rocksalt MgO with 1 Nb_Mg and 3 Li_Mg per 16 f.u., putative ground state (lowest found), stress-free, Fmm2; r2SCAN+rVV10 (remark: not checked against measurements); O contribution to the valence band maximum: 0.98; niobium character of the conduction-band-edge states: 0.76; oxygen character of the conduction-band-edge states: 0.22
Ruddlesden-Popper Sr4Hf3O10, (001) film at 0% biaxial strain, space group P21/c; r2SCAN+rVV10 (remark: not checked against measurements; the Ruddlesden-Popper cell can't hold tilts that may lower it); O contribution to the valence band maximum: 0.95; hafnium character of the conduction-band-edge states: 0.80; strontium character of the conduction-band-edge states: 0.14; oxygen character of the conduction-band-edge states: 0.06
BaTiO3-based perovskite alloy with 6 Sr on the Ba sublattice and 6 Hf on the Ti sublattice per 8 formula units, single special quasirandom structure, fully relaxed (zero stress), SG Cc; r2SCAN+rVV10 (remark: not checked against measurements); O contribution to the valence band maximum: 0.97; titanium character of the conduction-band-edge states: 0.76; hafnium character of the conduction-band-edge states: 0.12; oxygen character of the conduction-band-edge states: 0.09
Ruddlesden-Popper Sr4Ti3O10 with 2 Ti replaced by Zr per 2 formula units, most stable configuration found, cell and ions fully relaxed, P21/c symmetry; r2SCAN+rVV10 (remark: not checked against measurements; the Ruddlesden-Popper cell can't hold tilts that may lower it); O contribution to the valence band maximum: 0.96; titanium character of the conduction-band-edge states: 0.94
TiO2/SiO2 superlattice (rutile phase, (101) stacking), P21/c phase, 3/1 cation-layer periodicity, no external stress; r2SCAN+rVV10 (remark: not checked against measurements); O contribution to the valence band maximum: 0.98; titanium character of the conduction-band-edge states: 0.96
perovskite BaZrO3 with 1 Al for Zr and 1 F for O in 8 formula units, lowest arrangement found, stress-free, space group P4; r2SCAN+rVV10 (remark: not checked against measurements; its symmetry isn't settled); O contribution to the valence band maximum: 0.99; zirconium character of the conduction-band-edge states: 0.89; barium character of the conduction-band-edge states: 0.06; oxygen character of the conduction-band-edge states: 0.05
(001) BaTiO3/CaTiO3 perovskite SL, 1 and 1 cation planes in turn, stress-free, space group Pmm2; r2SCAN+rVV10 (remark: not checked against measurements); O contribution to the valence band maximum: 0.99; titanium character of the conduction-band-edge states: 0.96
perovskite polymorph of GdScO3, (111) film, 0% epitaxial strain, P21/c structure; r2SCAN+rVV10 (remark: not checked against measurements; functionals give different space groups; 4f levels left out); O contribution to the valence band maximum: 0.95; scandium character of the conduction-band-edge states: 0.78; gadolinium character of the conduction-band-edge states: 0.13; oxygen character of the conduction-band-edge states: 0.08
MgO/ZnO superlattice (rock salt, (001) orientation), P4/mmm phase, 3/1 cation-layer periodicity, no external stress; r2SCAN+rVV10 (remark: not checked against measurements); O contribution to the valence band maximum: 0.67; Zn contribution to the valence band maximum: 0.33; oxygen character of the conduction-band-edge states: 0.43; zinc character of the conduction-band-edge states: 0.43; magnesium character of the conduction-band-edge states: 0.14